We ran GGA-PBEsol on tetragonal LiSr2AuO4 (space group P4/mmm) (+1% (001) biaxial strain) and found that its m_h* (harmonic average over directions) is 1.281 mₑ, its E(ε) − E(0) is 2.305 meV atom⁻¹ and its average in-plane normal stress (+ tensile, − compressive) is 2.742 GPa. When KTlO (space group C2/m) (-3.6% uniaxial strain along [010]) is calculated with WC, the m_h* (harmonic average over directions) is 1.457 mₑ, the E(ε) − E(0) is 5.082 meV atom⁻¹ and the axial stress under uniaxial loading (tensile positive) is -2.003 GPa. We ran MS0 on orthorhombic CuNCO (space group Cmcm) and found that its m_h* (harmonic average over directions) is 1.118 mₑ. When monoclinic AsFBr2 (space group Cm) (keeping the AsFCl2 lattice) is calculated with DFT-LDA, the m_h* (harmonic average over directions) is 1.207 mₑ. When SiGeC2 (space group P3m1) (at 2 GPa) is calculated with MS0, the m_h* (harmonic average over directions) is 0.553 mₑ. When rhombohedral ordered Ga0.4Al0.6P (space group R3m) is calculated with GGA-PBEsol, the m_h* (harmonic average over directions) is 0.278 mₑ. We ran EV93 on C6H12N2PdS4 (space group P-1) (at 4.5 GPa) and found that its m_h* (harmonic average over directions) is 2.352 mₑ. We ran WC on tetragonal Ba2SeH2 (space group I4/mmm) (remark: doubtful) and found that its m_h* (harmonic average over directions) is 1.947 mₑ. When trigonal LuAgMo2O8 (space group P-3m1) (pressurized to 20 GPa) is calculated with GGA-PBEsol, the m_h* (harmonic average over directions) is 2.410 mₑ. When LuAsO3 (space group R3m) is calculated with r²SCAN (remark: doubtful), the m_h* (harmonic average over directions) is 2.590 mₑ. When trigonal In3Y4BN8 (space group P3m1) is calculated with LAK, the m_h* (harmonic average over directions) is 4.701 mₑ. When monoclinic WO3 (space group P21/c) (+4.5% shear strain between [010] and [001]) is calculated with r2SCAN+SOC, the m_h* (harmonic average over directions) is 1.903 mₑ. When monoclinic TiGeO4 (space group Cm) is calculated with GGA-PBEsol (remark: doubtful), the m_h* (harmonic average over directions) is 4.719 mₑ. When tetragonal GdAgOS (space group P4/nmm) is calculated with PBEsol+U+SOC, the m_h* (harmonic average over directions) is 0.506 mₑ, the maximum local spin moment is 6.811 Bohr magnetons and the highest atom-resolved orbital moment m_L in absolute value is 0.008 Bohr magnetons. When 33R-carborundum (+1.2% (10-10) biaxial strain) is calculated with GGA-PBEsol, the m_h* (harmonic average over directions) is 0.690 mₑ, the E(ε) − E(0) is 4.934 meV atom⁻¹ and the average in-plane normal stress (+ tensile, − compressive) is 6.314 GPa. Measurements on unstrained SiC (4H, P63mc) find a hole mass of 1 m_e (density-of-states). We ran SCAN on M'-type lutetium orthotantalate (-0.75% (010) biaxial strain) and found that its m_h* (harmonic average over directions) is 2.073 mₑ. We ran SCAN on rhombohedral As2S2Se (space group R-3m) (keeping the Sc2S2Se lattice) and found that its m_h* (harmonic average over directions) is 0.607 mₑ. When tetragonal YGaH4F2 (space group I4/mmm) is calculated with GGA-PBEsol (remark: doubtful), the m_h* (harmonic average over directions) is 0.482 mₑ. We ran mBJ on Sr6N2BiSb (space group Fm-3m) and found that its m_h* (harmonic average over directions) is 0.303 mₑ. When trigonal Hf2SnSSe5 (space group P3m1) (-1% (0001) biaxial strain) is calculated with r2SCAN+rVV10, the m_h* (harmonic average over directions) is 0.286 mₑ. When hexagonal SrNiO3 (space group P63/mmc) (at 6 GPa) is calculated with r2SCAN+rVV10, the m_h* (harmonic average over directions) is 3.448 mₑ. When cubic strontium aluminum niobate (space group Fm-3m) (-3% (001) biaxial strain) is calculated with LMBJ (remark: doubtful), the m_h* (harmonic average over directions) is 1.335 mₑ. When SiH8 (space group I-4m2) (at 1 GPa) is calculated with mTASK (remark: doubtful), the m_h* (harmonic average over directions) is 5.369 mₑ. When orthorhombic B6NP5 (space group Pmm2) (+3% (001) biaxial strain) is calculated with r²SCAN, the m_h* (harmonic average over directions) is 0.293 mₑ, the median photon energy hν for optical transitions is 6.461 eV, the E(ε) − E(0) is 23.88 meV atom⁻¹ and the average in-plane normal stress (+ tensile, − compressive) is 11.60 GPa.